{"formula": "amorphous oxide with a metal composition of In:Ga:Zn = 1:3:6", "case": "Ga atom (neighbours O at 1.78, 1.80 and 1.86 Å; nearest metal Zn at 2.88 Å; 1.83 Å from the defect) at an O vacancy (charge +1; the missing O was bonded to 1 Ga and 3 Zn; nearest metals Ga at 1.8 Å, Zn at 1.9 Å, Zn at 2.1 Å, Zn at 2.6 Å and Ga at 3.1 Å)", "xc": "LAK on r2SCAN geometries", "remark": "a learned potential made the glass; this form is never the stable one in HSE06", "net s spin on the atom (in its PAW sphere) [electrons]": 0.029, "net p spin on the atom (in its PAW sphere) [electrons]": 0.050, "net d spin on the atom (in its PAW sphere) [electrons]": 0.021}
{"formula": "a-Hf2Si2O5N2", "case": "reaction Si-N + NH3 → Si-NH2 + H-N of one molecule with one Si-N bond, at one 1.72 Å bond picked as typical, with the attacked Si bonded to 2 O and 2 N, and the leaving N to 3 Si at angles of 109° and 128° to the bond, at the transition state", "xc": "r2SCAN+rVV10", "remark": "a learned potential made the glass; other bonds change too; the attacked bond doesn't fully break", "Bader charge of the attacked Si [e]": 3.16, "Bader charge of the leaving N [e]": -2.15, "Bader charge of the molecule's N [e]": -1.48, "Bader charge of the transferred H [e]": 0.45}
{"formula": "CoSi2(111) terminating in a Si-Co-Si sandwich layer, without adsorbates", "case": "full inhibitor layer of butanethiol (bound by BuSH → C4H9S* + H*), A = 1.10 nm², θ = 3.6 molecules nm⁻²", "xc": "r2SCAN+rVV10", "mean length of the S-Co bonds to the surface [Å]": 2.32, "mean length of the S-Si bonds to the surface [Å]": 2.20, "mean Bader charge of a molecule's largest adsorbed fragment [e]": -0.57, "change in the cell's dipole moment from the uninhibited surface (positive if its positive end points outward) [e Å]": 1.32}
{"formula": "the gas-phase dissociative electron attachment e⁻ + AlMe(NMe3) → Al(NMe3) + CH3⁻", "xc": "r2SCAN-D4//ωB97X-D3(BJ)", "remark": "not checked against measurements", "thermochemical threshold energy at 0 K [eV]": 2.84}